Computed values

Task: estimate the r2SCAN+rVV10 result for Y6CTe5 [C2/m].
Answer: wavelength of the dip in reflectivity 580 nm and dip reflectance 19 %

Q: What does DFT-r2SCAN give for Ba5Si6 [Cmmm]?
A: The wavelength of the dip in reflectivity is 690 nm and the dip reflectance is 33 %.

Task: estimate the DFT-r2SCAN result for Sc8C3S4F [R-3m].
Answer: wavelength of the dip in reflectivity 740 nm and dip reflectance 18 %

Task: estimate the DFT-r2SCAN result for BaCaZn2Si2 [P-3m1].
Answer: wavelength of the dip in reflectivity 420 nm and dip reflectance 36 %

Q: What does r2SCAN+U give for Co2Pd2O7 [Fd-3m]?
A: The wavelength of the dip in reflectivity is 610 nm and the dip reflectance is 23 %.

Task: estimate the DFT-r2SCAN result for LaAgZnAl [F-43m].
Answer: wavelength of the dip in reflectivity 420 nm and dip reflectance 48 %

Q: What does DFT-r2SCAN give for WRu3 [P-6m2]?
A: The wavelength of the dip in reflectivity is 570 nm and the dip reflectance is 65 %.

Q: What does DFT-r2SCAN give for YNiP [P-6m2]?
A: The wavelength of the dip in reflectivity is 420 nm and the dip reflectance is 23 %.

Task: estimate the DFT-r2SCAN result for Mg3Ir2Si [Fd-3m].
Answer: wavelength of the dip in reflectivity 500 nm and dip reflectance 45 %

Task: estimate the DFT-r2SCAN result for Ti2MoZn [P4/mmm].
Answer: wavelength of the dip in reflectivity 570 nm and dip reflectance 51 %

Q: What does DFT-r2SCAN give for La3Pd2Si2N3 [I4/mmm]?
A: The wavelength of the dip in reflectivity is 630 nm and the dip reflectance is 23 %.

Task: estimate the DFT-r2SCAN result for Li2Mn2As2H [I4/mmm].
Answer: wavelength of the dip in reflectivity 530 nm and dip reflectance 27 %

Q: What does DFT-r2SCAN give for LaScMgIn [F-43m]?
A: The wavelength of the dip in reflectivity is 520 nm and the dip reflectance is 51 %.

Task: estimate the DFT-r2SCAN result for TiCu4Zn [Pmmm].
Answer: wavelength of the dip in reflectivity 420 nm and dip reflectance 47 %

Q: What does DFT-r2SCAN give for SrPtZnGe2 [I-4m2]?
A: The wavelength of the dip in reflectivity is 720 nm and the dip reflectance is 32 %.

Q: What does DFT-r2SCAN give for Zr4IrBi2 [I4/mcm]?
A: The wavelength of the dip in reflectivity is 440 nm and the dip reflectance is 40 %.